DFT results

The 119Sn Mössbauer spectrum of V12PtSn3 [Pmmm] was studied in r²SCAN, where its average isomer shift relative to CaSnO3 or SnO2 equals 1.45 mm/s.
Within r²SCAN, Am8 O8 Sb3 [C2/m] is found to have an Am 6d partial density of states at the Fermi level per eV per Am atom of 0.12, an Am 5f partial density of states at the Fermi level per eV per Am atom of 1.36, a Sb 5s partial density of states at the Fermi level per eV per Sb atom of 0.041, a Sb 5p partial density of states at the Fermi level per eV per Sb atom of 0.49 and an O 2p partial density of states at the Fermi level per eV per O atom of 0.14.